First-principles data

When CuInS2 (I-42d) is measured, a = 5.528, c = 11.08 Å (chalcopyrite, 298 K) and the density is 4.75 g/cm³ (chalcopyrite). We ran PBE on chalcopyrite CuInS$_{2}$ and found that its unit-cell edge length a is 5.578 Å, its c-axis lattice parameter is 11.24 Å, its ρ is 4.607 g/cm³ and its mean nearest-neighbour (NN) spacing is 2.378 Å.
We ran r²SCAN on ZnLa2TiO6 [R-3] and found that its unit-cell edge length a is 5.629 Å, its c-axis lattice parameter is 13.46 Å, its ρ is 6.570 g/cm³ and its mean nearest-neighbour (NN) spacing is 2.056 Å.
When Y2GeSiO7 [Cm] is calculated with PBEsol, the unit-cell edge length a is 6.917 Å, the b-axis lattice constant is 9.043 Å, the c-axis lattice parameter is 4.845 Å, the ρ is 4.374 g/cm³ and the mean nearest-neighbour (NN) spacing is 1.783 Å.
We ran PBE on ordered AlP$_{0.5}$As$_{0.5}$ [R3m] and found that its unit-cell edge length a is 3.972 Å, its c-axis lattice parameter is 38.93 Å, its ρ is 2.995 g/cm³, its mean nearest-neighbour (NN) spacing is 2.414 Å, its shortest P nearest-neighbour distance is 2.386 Å and its longest P bond length in the first coordination shell is 2.415 Å.